Computed values

Ru adatom on a free-standing 1T-PtSe2 monolayer with a nearest-neighbour Se divacancy across the layer, one vacancy in the top and one in the bottom face by HSE06+rVV10 on r²SCAN+rVV10 geometries (remark: not checked against measurements; leaving the opening costs more) -> penetration barrier through the sheet from the landing site 1.44 eV
Hf adatom on suspended graphene with a 5-7 tilt grain boundary (misorientation angle 21.8°) by HSE06+rVV10 on r²SCAN+rVV10 geometries (remark: not checked against measurements; assumes that the spin changes freely) -> penetration barrier through the sheet from the landing site 4.96 eV
single Mn atom on freestanding 1H-WSe2 monolayer with one Se vacancy in the top Se layer by HSE06+rVV10 on r²SCAN+rVV10 geometries (remark: not checked against measurements; assumes that the spin changes freely) -> E_a for penetration of the sheet from above, from the landing site 4.48 eV, activation energy for passing through the sheet from below, starting from the landing site 2.33 eV
one Li atom on free-standing monolayer InSe with one Se vacancy in the upper face by RPBE on r²SCAN+rVV10 geometries (remark: not checked against measurements) -> E_a for penetration of the sheet from above, from the landing site 1.12 eV, activation energy for passing through the sheet from below, starting from the landing site 1.20 eV